Calculated properties

YSbO4 in C2/c was studied in HSE06 hybrid DFT, where its calculated band gap equals 4.13 eV.

Within HSE06 hybrid DFT, SnHfCl6 in R-3, No. 148 is found to have a calculated band gap of 3.57 eV.

TlAgBi2SnSe3S2 in R3m was studied in HSE06 hybrid DFT, where its calculated band gap equals 0.39 eV.

Within r2SCAN meta-GGA, Hf3Ti2TaN6 in P63/mmc is found to have a calculated band gap of 0.00 eV.

Within HSE06 hybrid DFT, chalcopyrite GaCuTe2 is found to have a calculated band gap of 1.33 eV. When it is measured, the band gap is 1.24 eV (chalcopyrite).

Within HSE06 hybrid DFT, BiLa3O7 in Cmcm, No. 63 is found to have a calculated band gap of 2.72 eV.

Within HSE06 hybrid DFT, TlAgGeTe3 in P4/mcc is found to have a calculated band gap of 0.90 eV.

Within HSE06 hybrid DFT, Cs11BaYZr5As12 in P1 is found to have a calculated band gap of 1.24 eV.